First-principles data

| Crystal | Space group | Functional | Result |
|---|---|---|---|
| Lu3Bi2SbO6 | C2/m, no. 12 | r2SCAN | average bond length from Bi to its 2 closest atoms 2.371 angstrom; average bond length from Sb to its 2 closest atoms 2.321 angstrom |
| Ba2Ca2Zn2Bi3As | Cm, no. 8 | r2SCAN | average bond length from Bi to its 2 closest atoms 2.859 angstrom; average bond length from As to its 2 closest atoms 2.677 angstrom |
| Mg2Bi3As | C2 | HSE06 | average bond length from Bi to its 2 closest atoms 2.886 angstrom |